Computed values

TiVS2 in P312
functional: DFT-LDA
remark: doubtful: it includes the strain energy of another functional's geometry
formation enthalpy: -1.4 eV per atom

Sn2Cd6Se6TeS in Imm2
functional: PET-OMat-S (machine-learned potential)
formation enthalpy: -0.4 eV per atom

CoPdFe6Pt2Ni6 in Cm
functional: hybrid DFT (HSE06)
remark: doubtful: it includes the strain energy of another functional's geometry
formation enthalpy: -0.2 eV per atom

ordered Ba0.5Sr0.5AsO3 in Cm
functional: DFT (r2SCAN)
formation enthalpy: -2.2 eV per atom

La2ZrScGa4 in P4/mmm
functional: DFT (PBEsol)
formation enthalpy: -0.6 eV per atom

ZrNb4 in C2/m
functional: MACE-MPA-0 (machine-learned potential)
remark: doubtful: it relaxed to a cell whose proportions differ from the given one's by over 8%
formation enthalpy: 0.0 eV per atom

RhAgPtAl5 in P3m1
functional: hybrid DFT (HSE06)
remark: doubtful: it includes the strain energy of another functional's geometry
formation enthalpy: -0.6 eV per atom

HfPd8 in I4/mmm
functional: vdW-DF-C09
formation enthalpy: -0.5 eV per atom

Ba2CaS3 in P-3m1
functional: OFR2
formation enthalpy: -2.3 eV per atom

Ba3Cd2P4 in C2/m
functional: DFT (PBEsol)
formation enthalpy: -0.7 eV per atom

In2TeS4 in C2/m
functional: r2SCAN+D3(BJ)
formation enthalpy: -0.5 eV per atom

AlAs in Cmcm
functional: SG4
formation enthalpy: -0.2 eV per atom
measured: AlAs (zincblende, F-43m): formation enthalpy -116.3 kJ/mol (300 K)

NaLiTiTeO6 in R3
functional: SevenNet-l3i5 (machine-learned potential)
formation enthalpy: -2.0 eV per atom

Al3B3As4Sb2 in P3m1
functional: AM05
formation enthalpy: 0.2 eV per atom

In4GeSb2Te in I-42m
functional: hybrid DFT (HSE06)
formation enthalpy: -0.2 eV per atom

CoPd3Ge2 in P3m1
functional: DFT (r2SCAN)
remark: doubtful: it includes the strain energy of another functional's geometry
formation enthalpy: -0.3 eV per atom

UIr2Si2 in P4/nmm
functional: DFT (PBEsol)
remark: not the ground state
formation enthalpy: -0.8 eV per atom

ZnRhTe in F-43m
functional: DFT (PBEsol)
formation enthalpy: -0.3 eV per atom

ScAgZn2 in Fm-3m
functional: DFT-LDA
formation enthalpy: -0.4 eV per atom

Mn3HgS4 in Pmm2
functional: PET-OMat-S (machine-learned potential)
remark: not the ground state
formation enthalpy: -0.4 eV per atom

Pb3Cd2Se2Te3 in Immm
functional: DFT (r2SCAN)
formation enthalpy: -0.5 eV per atom

KRhSe2 in R-3m
functional: DFT-LDA
remark: doubtful: it includes the strain energy of another functional's geometry
formation enthalpy: -0.8 eV per atom

Mo3Rh2Cu3 in R32
functional: r2SCAN-L
remark: doubtful: it includes the strain energy of another functional's geometry
formation enthalpy: 0.2 eV per atom

Y5Te7 in C2/m
functional: DFT (PBEsol)
formation enthalpy: -1.4 eV per atom

MnNi2Al3 in P4/mmm
functional: DFT (PBEsol)
remark: not the ground state
formation enthalpy: -0.5 eV per atom

Cs2SiF6 in Fm-3m
functional: DFT (r2SCAN)
formation enthalpy: -3.4 eV per atom
measured: formation enthalpy -3.226 eV/atom (298 K)

CdBr3 in C2
functional: DFT (r2SCAN)
remark: doubtful: it relaxed to a cell whose proportions differ from the given one's by over 8%
formation enthalpy: -0.9 eV per atom

Ge2Cu3ZnO6 in P4mm
functional: SevenNet-0 (machine-learned potential)
remark: doubtful: it includes the strain energy of another functional's geometry
formation enthalpy: -0.8 eV per atom

Hf2Zr2Al3 in P6/mmm
functional: DFT-LDA
remark: doubtful: it includes the strain energy of another functional's geometry
formation enthalpy: -0.4 eV per atom

TaV3Pd4 in P-1
functional: PET-OMAD-S (machine-learned potential)
formation enthalpy: -0.2 eV per atom

Cu2ZnGeTe4 in I-42m
functional: vdW-DF-cx
formation enthalpy: 0.0 eV per atom

TaNbPd3 in P4mm
functional: PET-OMat-S (machine-learned potential)
formation enthalpy: -0.4 eV per atom